First-principles data

4H-SiC in P63mc, Be on Si's site next to vanadium (V, which isn't a vacancy) on Si's site, 4H polytype, charge -2, spin 1/2, on the hexagonal site of Si and the quasi-cubic site of Si, about Cs symmetry, nucleus: C with 3 Si at 1.86 to 1.87 Å and 1 V at 2.09 Å, 2.09 Å from the atom with the most spin | r2SCAN on HSE06 geometries (remark: in a test radical the isotropic part was over 25% off the all-electron value) | A_iso(¹³C): -15.6 MHz | ¹³C anisotropic hyperfine parameter b (A∥ = a + 2b): -1.04 MHz
diamond (carbon), Mg–B complex (Mg_C–B_C), charge 0, spin 1/2, about Cs symmetry, nucleus: C with 3 C at 1.48 to 1.50 Å and 1 Mg at 1.87 Å, 2.92 Å from the atom with the most spin, mean of 2 alike | r2SCAN on HSE06 geometries (remark: in a test radical the isotropic part was over 25% off the all-electron value) | A_iso(¹³C): 20.1 MHz | ¹³C anisotropic hyperfine parameter b (A∥ = a + 2b): 11.6 MHz